At the LAK with a full core hole on r2SCAN geometries level, an O atom (neighbours Ga at 1.88 Å (which has 4 O), Ga at 1.98 Å (4 O), In at 2.04 Å (5 O)) in low-density amorphous InGaZnO4 (5.53 g/cm³) (defect-free, melt-quenched sample 6, broadened by 1 eV, energy scale aligned to the experimental peak of ZnO) (remark: not checked against measurements; a learned potential made the glass) shows a maximum cross-section σ_max of the 1st of 3 O K-edge absorption peaks of 1.05 Mb, an O K-edge XAS peak cross-section (peak 2 of 3) of 0.79 Mb and an O K-edge XANES intensity at the top of peak 3 of 3 (as a cross section) of 0.43 Mb. According to r2SCAN with half a core hole, the mean spectrum of 8 random O atoms in amorphous In-Ga-Zn-O (In:Ga:Zn = 3:2:1) (defect-free, melt-quenched sample 5, broadened by 1 eV, energy scale aligned to the experimental peak of ZnO) (remark: not checked against measurements; a learned potential made the glass) has a maximum cross-section σ_max of the 1st of 3 O K-edge absorption peaks of 0.91 Mb, an O K-edge XAS peak cross-section (peak 2 of 3) of 0.97 Mb and an O K-edge XANES intensity at the top of peak 3 of 3 (as a cross section) of 0.92 Mb. According to r2SCAN with a full core hole, an O atom (neighbours Zn at 1.96 Å (which has 4 O), Zn at 2.00 Å (4 O), Zn at 2.12 Å (4 O), In at 2.24 Å (6 O)) in amorphous In-Zn-O with In:Zn = 1:5 (defect-free, melt-quenched sample 6, broadened by 1 eV, energy scale aligned to the experimental peak of ZnO) (remark: not checked against measurements; a learned potential made the glass) has a maximum cross-section σ_max of the 1st of 2 O K-edge absorption peaks of 0.82 Mb and an O K-edge XAS peak cross-section (peak 2 of 2) of 0.99 Mb. According to r2SCAN with half a core hole, the mean spectrum of 8 random O atoms in amorphous In-Zn-O with In:Zn = 2:1 (defect-free, melt-quenched sample 3, broadened by 1 eV, energy scale aligned to the experimental peak of ZnO) (remark: not checked against measurements; a learned potential made the glass) has a maximum cross-section σ_max of the 1st of 3 O K-edge absorption peaks of 1.01 Mb, an O K-edge XAS peak cross-section (peak 2 of 3) of 0.83 Mb and an O K-edge XANES intensity at the top of peak 3 of 3 (as a cross section) of 0.76 Mb. At the r2SCAN with a full core hole level, an O atom (neighbours Ga at 1.87 Å (which has 4 O), Zn at 1.96 Å (4 O), Zn at 2.03 Å (4 O), Zn at 2.04 Å (4 O)) in amorphous In-Ga-Zn-O (In:Ga:Zn = 1:3:6) (defect-free, melt-quenched sample 7, broadened by 1 eV, energy scale aligned to the experimental peak of ZnO) (remark: not checked against measurements; a learned potential made the glass) shows a maximum cross-section σ_max of the 1st of 3 O K-edge absorption peaks of 1.02 Mb, an O K-edge XAS peak cross-section (peak 2 of 3) of 1.13 Mb and an O K-edge XANES intensity at the top of peak 3 of 3 (as a cross section) of 0.50 Mb. According to r2SCAN with a full core hole, an O atom (neighbours Ga at 1.87 Å (which has 4 O), In at 2.11 Å (5 O), In at 2.19 Å (6 O); 2.53 Å from the defect) at an O vacancy (charge +2; the missing O was bonded to 3 Ga; nearest metals Ga at 1.9 Å, Ga at 2.2 Å, Ga at 2.6 Å, In at 2.8 Å and Ga at 3.1 Å) in amorphous In-Ga-O with In:Ga = 1:2 (broadening of 1 eV, energy axis shifted so the ZnO peak matches experiment) (remark: not checked against measurements; a learned potential made the glass; includes a lasting rearrangement of the glass) has a maximum cross-section σ_max of the 1st of 3 O K-edge absorption peaks of 0.93 Mb, an O K-edge XAS peak cross-section (peak 2 of 3) of 1.04 Mb and an O K-edge XANES intensity at the top of peak 3 of 3 (as a cross section) of 0.30 Mb. According to r2SCAN with half a core hole, an O atom (neighbours Ga at 1.85 Å (which has 4 O), Ga at 1.86 Å (5 O), Ga at 1.92 Å (5 O)) in amorphous Ga-Zn-O with Ga:Zn = 5:1 (defect-free, melt-quenched sample 5, broadened by 1 eV, energy scale aligned to the experimental peak of ZnO) (remark: not checked against measurements; a learned potential made the glass) has a maximum cross-section σ_max of the 1st of 3 O K-edge absorption peaks of 0.82 Mb, an O K-edge XAS peak cross-section (peak 2 of 3) of 1.09 Mb and an O K-edge XANES intensity at the top of peak 3 of 3 (as a cross section) of 0.92 Mb. According to r2SCAN with a full core hole, an O atom (neighbours Ga at 1.84 Å (which has 4 O), In at 2.08 Å (5 O), In at 2.14 Å (5 O); 3.66 Å from the defect) at an O vacancy (charge +2; the missing O was bonded to 1 In and 2 Ga; nearest metals Ga at 1.7 Å, Ga at 1.8 Å, In at 2.1 Å, Ga at 2.9 Å and Ga at 3.2 Å) in amorphous In-Ga-O with In:Ga = 1:1 (broadening of 1 eV, energy axis shifted so the ZnO peak matches experiment) (remark: not checked against measurements; a learned potential made the glass; includes a lasting rearrangement of the glass) has a maximum cross-section σ_max of the 1st of 3 O K-edge absorption peaks of 1.09 Mb, an O K-edge XAS peak cross-section (peak 2 of 3) of 0.80 Mb and an O K-edge XANES intensity at the top of peak 3 of 3 (as a cross section) of 0.57 Mb. At the r2SCAN with a full core hole level, an O atom (of a hydroxyl; neighbours In at 2.18 Å (which has 6 O), In at 2.35 Å (6 O), In at 2.36 Å (6 O); H at 0.974 Å; 0.97 Å from the defect) at interstitial H (charge +1; as a hydroxyl; nearest metals In at 2.7 Å, In at 2.8 Å, In at 2.9 Å, In at 2.9 Å and In at 3.0 Å) in amorphous In-Ga-Zn-O (In:Ga:Zn = 2:3:1) (broadening of 1 eV, energy axis shifted so the ZnO peak matches experiment) (remark: not checked against measurements; a learned potential made the glass) shows a maximum cross-section σ_max of the 1st of 3 O K-edge absorption peaks of 1.35 Mb, an O K-edge XAS peak cross-section (peak 2 of 3) of 1.04 Mb and an O K-edge XANES intensity at the top of peak 3 of 3 (as a cross section) of 0.48 Mb. According to r2SCAN with a full core hole, an O atom (neighbours Zn at 1.94 Å (which has 3 O), Zn at 1.98 Å (4 O), Zn at 1.98 Å (4 O), In at 2.16 Å (5 O); 3.17 Å from the defect) at an O vacancy (charge +2; the missing O was bonded to 1 In and 2 Zn; nearest metals In at 2.2 Å, Zn at 2.7 Å, Zn at 2.8 Å, Zn at 2.8 Å and Zn at 3.0 Å) in amorphous In-Ga-Zn-O (In:Ga:Zn = 5:1:6) (broadening of 1 eV, energy axis shifted so the ZnO peak matches experiment) (remark: not checked against measurements; a learned potential made the glass; includes a lasting rearrangement of the glass) has a maximum cross-section σ_max of the 1st of 3 O K-edge absorption peaks of 0.98 Mb, an O K-edge XAS peak cross-section (peak 2 of 3) of 0.99 Mb and an O K-edge XANES intensity at the top of peak 3 of 3 (as a cross section) of 0.48 Mb. According to LAK with a full core hole on r2SCAN geometries, an O atom (neighbours Ga at 1.94 Å (which has 4 O), Zn at 1.98 Å (4 O), Ga at 1.99 Å (6 O); 2.19 Å from the defect) at an O vacancy (charge 0; the missing O was bonded to 3 Ga; nearest metals Ga at 1.6 Å, Ga at 2.5 Å, Zn at 2.6 Å, Ga at 2.6 Å and Ga at 3.3 Å) in amorphous In-Ga-Zn-O (In:Ga:Zn = 1:3:2) (broadening of 1 eV, energy axis shifted so the ZnO peak matches experiment) (remark: not checked against measurements; a learned potential made the glass) has a maximum cross-section σ_max of the 1st of 3 O K-edge absorption peaks of 1.12 Mb, an O K-edge XAS peak cross-section (peak 2 of 3) of 0.74 Mb and an O K-edge XANES intensity at the top of peak 3 of 3 (as a cross section) of 0.75 Mb. At the r2SCAN with a full core hole level, an O atom (neighbours Ga at 1.87 Å (which has 4 O), Zn at 1.97 Å (4 O), Zn at 2.00 Å (4 O), Zn at 2.17 Å (4 O)) in amorphous Ga-Zn-O with Ga:Zn = 1:2 (defect-free, melt-quenched sample 1, broadened by 1 eV, energy scale aligned to the experimental peak of ZnO) (remark: not checked against measurements; a learned potential made the glass) shows a maximum cross-section σ_max of the 1st of 3 O K-edge absorption peaks of 1.36 Mb, an O K-edge XAS peak cross-section (peak 2 of 3) of 0.67 Mb and an O K-edge XANES intensity at the top of peak 3 of 3 (as a cross section) of 0.51 Mb. At the r2SCAN with half a core hole level, an O atom (neighbours Ga at 1.86 Å (which has 4 O), Ga at 1.89 Å (4 O), Ga at 1.89 Å (4 O)) in amorphous Ga-Zn oxide (Ga:Zn = 1:1) (defect-free, quenched sample 6, 1 eV broadening, energy scale calibrated to ZnO's measured peak) (remark: not checked against measurements; a learned potential made the glass) shows a maximum cross-section σ_max of the 1st of 2 O K-edge absorption peaks of 1.03 Mb and an O K-edge XAS peak cross-section (peak 2 of 2) of 1.33 Mb. According to r2SCAN with half a core hole, an O atom (neighbours Ga at 1.86 Å (which has 5 O), Ga at 1.87 Å (4 O), Ga at 1.90 Å (5 O); 3.82 Å from the defect) at an O vacancy (charge 0; the missing O was bonded to 3 Ga; nearest metals Ga at 1.5 Å, Ga at 1.8 Å, Ga at 2.1 Å, Ga at 3.2 Å and Ga at 3.5 Å) in amorphous In-Ga oxide (In:Ga = 1:5) (1 eV broadening, energy scale calibrated to ZnO's measured peak) (remark: not checked against measurements; a learned potential made the glass) has a maximum cross-section σ_max of the 1st of 4 O K-edge absorption peaks of 0.97 Mb, an O K-edge XAS peak cross-section (peak 2 of 4) of 1.12 Mb, an O K-edge XANES intensity at the top of peak 3 of 4 (as a cross section) of 1.24 Mb and an O K-edge XAS peak cross-section (peak 4 of 4) of 0.39 Mb. At the r2SCAN with a full core hole level, an O atom (neighbours In at 2.09 Å (which has 4 O), In at 2.12 Å (5 O), Zn at 2.17 Å (4 O), In at 2.18 Å (5 O); 2.32 Å from the defect) at an O vacancy (charge +2; the missing O was bonded to 2 In, 1 Ga and 1 Zn; nearest metals Ga at 2.1 Å, Zn at 2.4 Å, In at 2.4 Å, In at 2.7 Å and Ga at 3.0 Å) in amorphous In-Ga-Zn oxide (In:Ga:Zn = 2:1:2) (1 eV broadening, energy scale calibrated to ZnO's measured peak) (remark: not checked against measurements; a learned potential made the glass; includes a lasting rearrangement of the glass) shows a maximum cross-section σ_max of the 1st of 3 O K-edge absorption peaks of 1.09 Mb, an O K-edge XAS peak cross-section (peak 2 of 3) of 0.66 Mb and an O K-edge XANES intensity at the top of peak 3 of 3 (as a cross section) of 0.47 Mb. At the r2SCAN with half a core hole level, an O atom (neighbours Ga at 1.90 Å (which has 5 O), In at 2.05 Å (6 O), In at 2.07 Å (6 O)) in amorphous In-Ga-Zn-O (In:Ga:Zn = 2:1:1) (defect-free, melt-quenched sample 8, broadened by 1 eV, energy scale aligned to the experimental peak of ZnO) (remark: not checked against measurements; a learned potential made the glass) shows a maximum cross-section σ_max of the 1st of 2 O K-edge absorption peaks of 0.84 Mb and an O K-edge XAS peak cross-section (peak 2 of 2) of 1.20 Mb. According to r2SCAN with half a core hole, an O atom (neighbours Zn at 1.95 Å (which has 4 O), Zn at 2.00 Å (4 O), Zn at 2.02 Å (4 O), In at 2.13 Å (5 O)) in amorphous In-Zn-O with In:Zn = 1:1 (defect-free, melt-quenched sample 7, broadened by 1 eV, energy scale aligned to the experimental peak of ZnO) (remark: not checked against measurements; a learned potential made the glass) has a maximum cross-section σ_max of the 1st of 4 O K-edge absorption peaks of 1.07 Mb, an O K-edge XAS peak cross-section (peak 2 of 4) of 0.96 Mb, an O K-edge XANES intensity at the top of peak 3 of 4 (as a cross section) of 0.97 Mb and an O K-edge XAS peak cross-section (peak 4 of 4) of 0.52 Mb. At the LAK with a full core hole on r2SCAN geometries level, an O atom (neighbours Ga at 1.82 Å (which has 4 O), Ga at 1.87 Å (4 O), Ga at 2.19 Å (5 O); 2.62 Å from the defect) at an O vacancy (charge +2; the missing O was bonded to 2 Ga and 1 Zn; nearest metals Ga at 1.6 Å, Ga at 2.4 Å, Zn at 2.7 Å, Ga at 3.0 Å and Ga at 3.5 Å) in amorphous In-Ga-Zn-O (In:Ga:Zn = 1:4:1) (broadening of 1 eV, energy axis shifted so the ZnO peak matches experiment) (remark: not checked against measurements; a learned potential made the glass; includes a lasting rearrangement of the glass) shows a maximum cross-section σ_max of the 1st of 3 O K-edge absorption peaks of 1.04 Mb, an O K-edge XAS peak cross-section (peak 2 of 3) of 0.97 Mb and an O K-edge XANES intensity at the top of peak 3 of 3 (as a cross section) of 0.61 Mb. According to r2SCAN with half a core hole, an O atom (neighbours In at 2.09 Å (which has 4 O), In at 2.14 Å (5 O), In at 2.19 Å (5 O), In at 2.29 Å (6 O); 2.28 Å from the defect) at an O vacancy (charge +2; the missing O was bonded to 4 In; nearest metals In at 2.2 Å, In at 2.4 Å, In at 2.5 Å, In at 2.7 Å and In at 3.6 Å) in amorphous In-Ga-Zn oxide (In:Ga:Zn = 4:1:1) (1 eV broadening, energy scale calibrated to ZnO's measured peak) (remark: not checked against measurements; a learned potential made the glass) has a maximum cross-section σ_max of the 1st of 2 O K-edge absorption peaks of 1.32 Mb and an O K-edge XAS peak cross-section (peak 2 of 2) of 0.74 Mb. At the LAK with a full core hole on r2SCAN geometries level, an O atom (of a hydroxyl; neighbours Ga at 1.93 Å (which has 4 O), Zn at 2.07 Å (4 O), Zn at 2.31 Å (5 O); H at 0.969 Å; 0.97 Å from the defect) at interstitial H (charge +1; as a hydroxyl; nearest metals Ga at 2.5 Å, Zn at 2.6 Å, Zn at 2.9 Å, Zn at 2.9 Å and Zn at 3.0 Å) in amorphous Ga-Zn oxide (Ga:Zn = 1:5) (1 eV broadening, energy scale calibrated to ZnO's measured peak) (remark: not checked against measurements; a learned potential made the glass) shows a maximum cross-section σ_max of the 1st of 3 O K-edge absorption peaks of 1.17 Mb, an O K-edge XAS peak cross-section (peak 2 of 3) of 0.81 Mb and an O K-edge XANES intensity at the top of peak 3 of 3 (as a cross section) of 0.38 Mb. According to r2SCAN with half a core hole, an O atom (neighbours Ga at 1.85 Å (which has 4 O), Ga at 1.87 Å (5 O), Zn at 2.00 Å (4 O), Ga at 2.14 Å (5 O)) in amorphous In-Ga-Zn-O (In:Ga:Zn = 1:2:1) (defect-free, melt-quenched sample 7, broadened by 1 eV, energy scale aligned to the experimental peak of ZnO) (remark: not checked against measurements; a learned potential made the glass) has a maximum cross-section σ_max of the 1st of 3 O K-edge absorption peaks of 1.17 Mb, an O K-edge XAS peak cross-section (peak 2 of 3) of 1.35 Mb and an O K-edge XANES intensity at the top of peak 3 of 3 (as a cross section) of 0.65 Mb. According to r2SCAN with a full core hole, an O atom (neighbours Ga at 1.80 Å (which has 4 O), Ga at 1.81 Å (4 O), Zn at 1.94 Å (4 O); 2.79 Å from the defect) at an O vacancy (charge +2; the missing O was bonded to 2 Ga and 1 Zn; nearest metals Zn at 2.2 Å, Ga at 2.7 Å, Ga at 3.3 Å, Ga at 3.5 Å and Zn at 3.5 Å) in amorphous Ga-Zn-O with Ga:Zn = 2:1 (broadening of 1 eV, energy axis shifted so the ZnO peak matches experiment) (remark: not checked against measurements; a learned potential made the glass) has a maximum cross-section σ_max of the 1st of 3 O K-edge absorption peaks of 1.17 Mb, an O K-edge XAS peak cross-section (peak 2 of 3) of 1.19 Mb and an O K-edge XANES intensity at the top of peak 3 of 3 (as a cross section) of 0.54 Mb. According to LAK with a full core hole on r2SCAN geometries, an O atom (neighbours In at 2.10 Å (which has 5 O), In at 2.12 Å (5 O), In at 2.16 Å (6 O)) in amorphous In-Ga-Zn-O (In:Ga:Zn = 3:1:1) (defect-free, melt-quenched sample 8, broadened by 1 eV, energy scale aligned to the experimental peak of ZnO) (remark: not checked against measurements; a learned potential made the glass) has a maximum cross-section σ_max of the 1st of 5 O K-edge absorption peaks of 0.85 Mb, an O K-edge XAS peak cross-section (peak 2 of 5) of 0.79 Mb, an O K-edge XANES intensity at the top of peak 3 of 5 (as a cross section) of 0.63 Mb, an O K-edge XAS peak cross-section (peak 4 of 5) of 0.66 Mb and an O K-edge XAS peak cross-section (peak 5 of 5) of 0.47 Mb. At the LAK with a full core hole on r2SCAN geometries level, an O atom (neighbours Ga at 1.83 Å (which has 4 O), Ga at 1.92 Å (4 O), Ga at 1.98 Å (5 O); 1.82 Å from the defect) at an O vacancy (charge +2; the missing O was bonded to 3 Ga; nearest metals Ga at 2.0 Å, Ga at 2.2 Å, Ga at 2.6 Å, Ga at 3.1 Å and Ga at 3.4 Å) in amorphous-phase Ga2O3 (broadening of 1 eV, energy axis shifted so the ZnO peak matches experiment) (remark: not checked against measurements; a learned potential made the glass) shows a maximum cross-section σ_max of the 1st of 3 O K-edge absorption peaks of 1.10 Mb, an O K-edge XAS peak cross-section (peak 2 of 3) of 0.80 Mb and an O K-edge XANES intensity at the top of peak 3 of 3 (as a cross section) of 0.39 Mb.